bare monoclinic HfO2(001), ordered monolayer of the carboxylic acid C12H22O2 (R-COOH → RCOO* + H*, R = undec-10-enyl, H* on a surface anion), 2.53 molecules per nm², 2 per cell | rev-vdW-DF2 (remark: this kind of calculation missed its lab check; such changes were mostly too negative; the surface may rebuild to a lower form; includes a rearrangement of the surface) | work function shift ΔΦ on coating (vacuum-level step, excluding band bending) -1.48 eV
amorphous In-Zn mixed oxide with a molar In-to-Zn ratio of 2:1, O atom (bonded to 2 In and 2 Zn; 3.12 Å from the defect) at interstitial H (charge -1; as H on metal; nearest metals Zn at 1.7 Å, In at 2.1 Å, In at 2.2 Å, In at 3.0 Å and In at 3.0 Å) | r2SCAN (remark: such values missed their lab check; a learned potential made the glass; usually not the lowest form at this charge) | ¹⁷O quadrupole coupling constant (C_Q) -3.13 MHz | asymmetry parameter η of the electric field gradient tensor 0.41
interstitial O near the interface of amorphous ZrO2 on amorphous Al2O3, 0.2 Å into the amorphous Al2O3 from interface 2, bonded to 1 Al + 1 O + 2 Zr at charge 0, bonded to 2 Al + 1 Zr at charge -2, Fermi level at the VBM of amorphous ZrO2, against O2 molecules | r2SCAN (remark: one site in one model; the defect moves or rebonds away from this site; not converged with the cell's size; its depth differs with its charge; not checked against measurements) | defect formation energy in charge state -2 3.10 eV
near-interface C_O plus H in an a-Al2O3/a-InGaZn4O7 stack, a-InGaZn4O7 side of interface 1, d = 1.9 Å | HSE06 (remark: one site in one model; the passivant doesn't stay bonded at the defect; its depth differs with its charge; this method missed its lab check) | A_iso(C-13) at the site of maximum spin density, q = +2 82.0 MHz
amorphous Ga-Zn oxide (Ga:Zn = 2:1), O atom (bonded to 3 Ga; 2.88 Å from the defect) at an O vacancy holding two H (charge 0; as two H on metals; the missing O was bonded to 2 Ga and 1 Zn; nearest metals Ga at 1.7 Å, Zn at 1.8 Å, Ga at 2.1 Å, Ga at 3.0 Å and Ga at 3.3 Å) | HSE06 on r2SCAN geometries (remark: such values missed their lab check; a learned potential made the glass) | ¹⁷O quadrupole coupling constant (C_Q) 4.32 MHz
zinc-blende GaAs in F-43m, O on As's site next to Si on As's site, charge -1, spin 1/2, about C1 symmetry, nucleus: As with 4 Ga at 2.44 to 2.47 Å, 2.47 Å from the atom with the most spin | r2SCAN on HSE06 geometries (remark: this charge is never the stable one; the isotropic part lacks core polarization; in a test radical the isotropic part was over 25% off the all-electron value) | ⁷⁵As isotropic hyperfine coupling constant a_iso 108 MHz | ⁷⁵As anisotropic hyperfine constant b (A∥ = a + 2b) 14.9 MHz
near-surface diffusion of atomic H into the Ti(0001) slab, 1.9 H atoms per nm², from the lowest-energy site up to 2.15 Å below the surface to the lowest-energy site 2.15–4.3 Å below it, without tunneling | BEEF-vdW + harmonic transition-state theory on rescaled rev-vdW-DF2 geometries and vibrations (remark: the same calculation in rev-vdW-DF2 missed its lab check; magnetic, but relaxed without spin) | log₁₀[k(200 °C)/s⁻¹] 8.2 | log₁₀[k(300 °C)/s⁻¹] 9.0 | log₁₀[k(400 °C)/s⁻¹] 9.7
NiSi(010) surface step CH3N(CH2)CHC(CH2)O(ad) → CH3N(CH)CHC(CH2)O(ad) + H(ad) (Ni/Si-terminated, cell edges b < a < c) | harmonic transition-state theory on r2SCAN+rVV10//rev-vdW-DF2 (remark: the same calculation in rev-vdW-DF2 missed its lab check on barriers) | log10(k_1/s⁻¹), forward step, T = 200 °C 0.7 | log10(k_1/s⁻¹), forward step, T = 300 °C 2.9 | log10(k_1/s⁻¹), forward step, T = 400 °C 4.5 | log10 of the reverse reaction rate per site in s⁻¹ at unit coverages and 300 °C 4.0
monoclinic ZrO2, aluminum substituting for zirconium next to a fluorine interstitial defect (Al(Zr)–F(i)), charge -1, spin 1/2, about C1 symmetry, nucleus: F with 3 Zr at 2.15 to 2.64 Å and 3 O at 2.40 to 2.44 Å, part of the defect, 2.4 Å from the atom with the most spin | PBEsol on HSE06 geometries (remark: this charge is never the stable one) | local spin population from Voronoi analysis 0.001 electrons
monoclinic Ga2O3, cadmium substituting for gallium (CdGa), charge 0, spin 1/2, on the Ga site with 6 O at a mean 2.00 Å, about C1 symmetry, nucleus: O with 3 Ga at 1.85 to 2.05 Å and 1 Cd at 2.21 Å, 3.07 Å from the atom with the most spin | DD-PBE0 on HSE06 geometries | ¹⁷O hyperfine coupling (A_xx + A_yy + A_zz)/3 -5.29 MHz | axial component of the ¹⁷O hyperfine tensor, (A∥ − A_iso)/2 -8.06 MHz | e²qQ/h for ¹⁷O -2.74 MHz | local spin population from Voronoi analysis 0.045 electrons
amorphous In-Ga mixed oxide with a molar In-to-Ga ratio of 1:1, 36 In atoms, non-defective cell, melt-quench realization 7 | r2SCAN with semicore states (remark: such values missed their lab check, which had only other elements; a learned potential made the glass) | absolute indium-115 quadrupolar coupling C_Q averaged over all indium atoms 237 MHz | mean absolute ¹¹⁵In quadrupolar coupling constant C_Q over the 16 sites coordinated by 5 O atoms 252 MHz | mean absolute ¹¹⁵In quadrupolar coupling constant C_Q over the 19 sites coordinated by 6 O atoms 217 MHz
aqueous conversion of [Cr(C3H2O4)(OH)(H2O)3] (octahedral, quartet, ligand bound by 2 carboxyl O) to [Cr(C3H2O4)(OH)(H2O)4] (octahedral, quartet, ligand bound by 1 carboxyl O), balanced by liquid water; ligand, in any protonation state: malonate | r2SCAN-D4/SMD//B3LYP-D4 with no outer waters (remark: not checked against measurements) | standard Gibbs energy difference (products − reactants) at 25 °C 32.7 kJ mol⁻¹
tetragonal GaAlSb2 in P-4m2, tin substituting for gallium (SnGa), ordered phase of the alloy | r2SCAN+rVV10 with HSE06 band edges (remark: this method missed its lab check) | max. stable charge state q 1 e | lowest stable charge state q 0.00 e
wurtzite AlN in P63mc, S on N's site next to a vacancy of Al, charge -1, spin 1/2, about C1 symmetry | DD-PBE0 on HSE06 geometries | sum of Al atomic spin populations 0.02 electrons | sum of N atomic spin populations 0.94 electrons | sum of S atomic spin populations 0.04 electrons
amorphous In-Ga-Zn-O (In:Ga:Zn = 3:1:2), O atom (bonded to 2 In and 2 Ga; 3.27 Å from the defect) at an O vacancy (charge +2; the missing O was bonded to 1 In, 2 Ga and 1 Zn; nearest metals Zn at 2.2 Å, Ga at 2.3 Å, Ga at 2.4 Å, In at 2.5 Å and Zn at 3.4 Å) | LAK on r2SCAN geometries (remark: such values missed their lab check; a learned potential made the glass) | ¹⁷O quadrupole coupling constant (C_Q) 2.94 MHz
alpha-Al2O3 in R-3c, nitrogen substituting for oxygen next to silicon substituting for aluminum (NO–SiAl), charge -1, spin 1/2, about C1 symmetry, nucleus: Al with 5 O at 1.87 to 2.01 Å and 1 N at 1.92 Å, 3.25 Å from the atom with the most spin | r2SCAN on HSE06 geometries (remark: this charge is never the stable one) | e²qQ/h of ²⁷Al -7.14 MHz | local spin population from Voronoi analysis 0.005 electrons
amorphous In-Ga-Zn-O (In:Ga:Zn = 1:3:2), random O atom, defect-free | LAK with a full core hole on r2SCAN geometries (remark: such values missed their lab check; a learned potential made the glass) | site-averaged O K-edge NEXAFS centroid for the 4 atoms with a first coordination shell of 1 Ga and 2 Zn (528–548 eV window, 1 eV broadening, calibrated to the experimental peak position of ZnO) 538.59 eV | site-averaged O K-edge NEXAFS centroid for the 3 atoms with a first coordination shell of 1 Ga and 3 Zn (528–548 eV window, 1 eV broadening, calibrated to the experimental peak position of ZnO) 538.95 eV | site-averaged O K-edge NEXAFS centroid for the 4 atoms with a first coordination shell of 2 In and 1 Ga (528–548 eV window, 1 eV broadening, calibrated to the experimental peak position of ZnO) 538.39 eV | site-averaged O K-edge NEXAFS centroid for the 7 atoms with a first coordination shell of 1 In and 2 Ga (528–548 eV window, 1 eV broadening, calibrated to the experimental peak position of ZnO) 538.66 eV | site-averaged O K-edge XANES centroid for O coordinated by 1 In + 1 Ga + 1 Zn (5 sites, range 528–548 eV, broadening 1 eV, aligned to the experimental ZnO peak) 538.60 eV | site-averaged O K-edge NEXAFS centroid for the 3 atoms with a first coordination shell of 1 In and 3 Zn (528–548 eV window, 1 eV broadening, calibrated to the experimental peak position of ZnO) 538.44 eV
H-passivated Si(110) (initially one H per top-layer Si) with HF added at a coverage of 3.2 nm⁻², recoil ejection of SiH2F from the surface, 1.25 nm² cell, 0 K, one simulation of a 5.3 eV kick along the outward normal to the whole SiH2F unit, which is anchored by 1 Si-Si bond and whose Si sits 0.95 Å below the top atom | r2SCAN molecular dynamics | increase in potential energy at t = 11.8 fs 0.61 eV | increase in potential energy at t = 23.8 fs 1.33 eV | increase in potential energy at t = 38.8 fs 1.91 eV | increase in potential energy at t = 55.3 fs 2.45 eV | increase in potential energy at t = 77.8 fs 3.26 eV | increase in potential energy at t = 109.3 fs 4.04 eV
CH3CH2I* → CH2CH2I* + H* on Mo(110) precovered with 8.9 Cl/nm², slab area 1.12 × 10⁻¹⁴ cm² per cell | rev-vdW-DF2 (remark: this method missed its lab check on clean surfaces' barriers; the layer rearranges into a higher form than its reference, and a lower one may exist; the barrier may be too high, as the path starts above the reactants' lowest state) | reverse reaction barrier with respect to separately adsorbed products 0.52 eV
wurtzite beryllia, beryllium-site silver | HSE06 | 300 K emission peak width (FWHM) for capture of a CBM electron by the 0 charge state 0.81 eV
hexagonal TaSi2 in P6222, palladium substituting for silicon (PdSi), rich limits from the elemental reference phases or the onset of spontaneous vacancy formation, neglecting secondary compound phases | optB86b-vdW on r2SCAN geometries (remark: not checked against measurements) | solution energy of Pd under Ta-rich conditions, relative to bulk Pd -0.09 eV | solution energy of Pd under Si-rich conditions, relative to bulk Pd 0.59 eV
exchange equilibrium [Ge(C2H4NO2)(OH)5]^2- + C2H5NO2 <=> [Ge(C2H4NO2)2(OH)4]^2- + H2O in aqueous medium, ligand, in any protonation state: glycinate | r2SCAN-D4/SMD//B3LYP-D4 with 12 explicit outer waters (remark: not checked against measurements, and ωB97M-V/SMD's mean absolute error on binding constants is 2.5 log units) | base-10 logarithm of the equilibrium constant at 25 °C -3.8
product complex of the gas-phase ligand exchange VOCl3 + Al(N(CH3)2)3 → VO(N(CH3)2)Cl2 + Al(N(CH3)2)2Cl, spin singlet | ωB97M-V//ωB97X-D3(BJ) (remark: not checked against measurements) | H − H(separated reactants) at 298 K -224.4 kJ mol⁻¹
Zn-doped Si (Fd-3m, 7.7×10²⁰ cm⁻³, 1.56 at.% substitutional Zn), regularly spaced neutral dopants, constrained to the pristine r2SCAN cell, no SO coupling | HSE06 on r2SCAN geometries (remark: not checked against measurements; unreliable, as the coarse k-mesh may polarize the carriers falsely; its carriers are neither clearly free nor bound) | spin splitting at the bottom of the conduction band (E_minority − E_majority) 0.015 eV
bixbyite In2O3 in Ia-3, bromine substituting for oxygen (BrO), M_tot = 0 μ_B at q = +3, M_tot = 1 μ_B at q = +2 | HSE06 (remark: from an extrapolated curve; such values missed their lab check) | Franck–Condon relaxation energy in charge state +3 after a vertical transition from charge state +2 1.72 eV | Huang–Rhys factor in charge state +3, starting from the geometry of charge state +2 50 | Franck–Condon relaxation energy in charge state +2 after a vertical transition from charge state +3 2.05 eV | Huang–Rhys factor in charge state +2, starting from the geometry of charge state +3 94
Al2SiO5/GaN(0001), O atom (bonded to 1 Si at 1.66 Å and 1 Al at 1.70 Å with an angle of 148°; 3.3 Å from the defect's centre; 1.2 Å into the amorphous Al2SiO5 from the interface at the N face (000-1) of GaN) at an N dangling bond (backed by three Ga) with O in place of the N (charge 0; 1.2 Å into the GaN from the interface at the N face (000-1) of GaN) in a stack | r2SCAN ΔSCF on HSE06 geometries (remark: atoms' shifts narrowly missed their lab check; one small model of the interface) | O 1s core-level shift with respect to the mean binding energy in the interior of a-Al2SiO5 without the defect -0.89 eV
amorphous Ga-Zn mixed oxide with a molar Ga-to-Zn ratio of 1:1, Ga atom (bonded to 4 O at 1.78 to 1.89 Å), non-defective cell, melt-quench realization 8 | r2SCAN with semicore states (remark: such values missed their lab check; a learned potential made the glass) | ⁷¹Ga quadrupole coupling constant (C_Q) -19.0 MHz
host nitrogen atom close to the Si3N4/Si(001) interface, 0.1 Å into the Si from interface 1, total charge +1, reaction: H in a bond of the channel → H on the interface's N | HISS + transition-state theory with a kT/h prefactor (remark: one path at one site in one model; not checked against measurements) | log10 k_f (k_f in s⁻¹, ZPE-corrected) at 125 °C -2.7 | log10 k_f (k_f in s⁻¹, ZPE-corrected) at 400 °C 3.9
van der Waals heterostructure of monolayer SnSe2 on polar monolayer Al2Se3 (α-In2Se3 structure), SnSe2 (1×1) on the four-coordinate face of the polar monolayer (1×1), the latter strained to match and polarized toward the interface | rev-vdW-DF2 with spin-orbit coupling (remark: not checked against measurements; rough, as the gap is nearly or fully closed) | valence band offset (VBO) of SnSe2 measured upward from the polar layer's valence band edge -0.675 eV | valence band maximum of SnSe2 relative to the vacuum level below the polar layer -7.418 eV | conduction band offset ΔE_c (SnSe2 minus polar layer) -1.754 eV | energy of the SnSe2 conduction band bottom minus the vacuum energy under the polar layer -6.738 eV
the gas-phase ligand exchange Sn(CH3)4 + Si2H6 → SnH(CH3)3 + CH3SiH2SiH3 | ωB97M-V//ωB97X-D3(BJ) (remark: not checked against measurements) | enthalpy of activation at 298 K (singlet pathway, from separated reactants) 242.7 kJ mol⁻¹
bare Ge(100), with buckled dimers (p(2×2)), C atom (bonded to O, and to Ge of the surface) of intact adsorbed CO, coverage 0.78 per nm² | r2SCAN+rVV10 | C–O bond length 1.14 Å | interatomic distance of the C-Ge bond (adsorbate to substrate) 1.96 Å | Δz above the uppermost heavy atom of the adsorbate-free surface 1.0 Å
amorphous phase of Ta2O5, reaction Ta-O + H2S → Ta-SH + H-O of one molecule with one Ta-O bond, breaking one 2.01 Å bond, chosen for its low saddle-point energy, between an attacked Ta with 5 O ligands and a leaving O linking 3 Ta at 100° and 141° to the bond | r2SCAN+rVV10 (remark: this method missed its lab check on reaction energies; a learned potential made the glass; the search is unsure in glasses with a metal; the attacked bond doesn't fully break; the product is barely a minimum) | Gibbs free energy of reaction at 25 °C with each gas at 1 bar 1.28 eV | Gibbs free energy of reaction at 400 °C with each gas at 1 bar 1.94 eV | Gibbs free energy of reaction at 900 °C with each gas at 1 bar 2.77 eV